## NbSnS4 [C2/m, No. 12]
r²SCAN+rVV10 results
remark: doubtful: it includes the strain energy of another functional's geometry
formation energy per atom: -0.85 eV per atom

## Zn3Mg2S4Se [I-4m2, No. 119]
HSE06 results
theoretical minimum direct band gap: 3.562 eV

## Fe3CoPt2Ni2 [Pmmm, No. 47], +0.75% uniaxial strain along [100]
PBEsol results
V/N: 12.0 A^3/atom

## TiTa2NiSi4 [Pmm2, No. 25]
PBEsol results
lowest zone-center optical phonon frequency (negative if imaginary): 85.30 cm^-1

## TiMnCoGa [F-43m, No. 216], -2.4% biaxial strain in the (001) plane, other dimensions held
AM05 results
net magnetic moment μ: 0.23 μB per atom

## HfH2Se2 [C2/m, No. 12]
rev-vdW-DF2 results
bulk modulus B: 16 GPa

## CeSc2In3 [P4/mmm, No. 123]
PBEsol results
ρ_calc: 6.993 g/cm3
average distance from each atom to its closest neighbor: 3.110 Å
a-axis length: 3.226 Å
c-axis lattice parameter: 13.10 Å
average of the 12 shortest interatomic distances from the Sc site: 3.133 Å

## CaGa2GeO6 [R-3, No. 148]
MACE-MPA-0 (machine-learned potential) results
VRH shear modulus G: 52.69 GPa
aggregate Young's modulus Y (VRH): 135.6 GPa
stiffness matrix element C11: 269.4 GPa
stiffness matrix element C12: 107.2 GPa
stiffness matrix element C13: 34.86 GPa
stiffness matrix element C33: 139.8 GPa

## ordered Ru2Si0.5Ge0.5 [Pmc21, No. 26]
HSE06 results
density of states within about 0.4 eV of the Fermi energy: 0.530 states/eV per atom

## Ti5WRe4 [P4/mmm, No. 123], at 4 GPa
r2SCAN results
density of states within about 0.2 eV of the Fermi energy: 0.953 states/eV per atom
VRH shear modulus G: 65.82 GPa
aggregate Young's modulus Y (VRH): 181.2 GPa
stiffness matrix element C11: 353.8 GPa
stiffness matrix element C12: 193.9 GPa
stiffness matrix element C13: 197.3 GPa

## CrRhF6 [P-31c, No. 163], on the lattice of CuRhF6
PBEsol results
max. atomic spin moment m_s: 2.737 μB

## Al2CS [P-4m2, No. 115]
rVV10 results
theoretical minimum direct band gap: 1.493 eV